First-principles data

LaSeO3F (P-1) (-3% uniaxial strain along [001]) was studied in HSE06, where its calculated minimum vertical band gap equals 6.173 eV.
tetragonal In2GaP2As (No. 119) ((001)-plane biaxial strain: +3%) was studied in r²SCAN50, where its calculated minimum vertical band gap equals 3.011 eV.
CsClF6 (R-3) (+1.6% biaxial strain in the (0001) plane) was studied in HSE06, where its calculated minimum vertical band gap equals 4.598 eV.
Within B3PW91, rhombohedral GeHfO3 (No. 160) is found to have a calculated minimum vertical band gap of 5.225 eV.
CsKAgSb (P21/m) (-3.6% biaxial strain in the (001) plane) was studied in HSE06, where its calculated minimum vertical band gap equals 1.613 eV, its ΔE vs. the undeformed cell equals 5.295 meV/atom and its average of the two in-plane principal stresses (tension taken as positive) equals -0.600 GPa.
AgCu2AsSe4 (I-42m) (on the lattice of AgCu2AsS4) was studied in HSE06, where its calculated minimum vertical band gap equals 0.916 eV.
Within HSE06+D3(BJ), trigonal InGa3Te2S2 (No. 156) (P = 3 GPa) is found to have a calculated minimum vertical band gap of 0.708 eV.
Within PBE0, trigonal Cd3ZnS3Te (No. 156) is found to have a calculated minimum vertical band gap of 1.286 eV.